ordered Hf0.5Ti1.5CN [R-3m, #166]; HISS; mean atomic volume: 10.2 A^3/atom